β-NiMn, [001]–[110] shear strain: +3%; DFT (PBEsol); calculated energy gap: 0.0 eV; vs expt.: unstrained NiMn (L1_0, P4/mmm): band gap = 0 eV (a metal, no gap)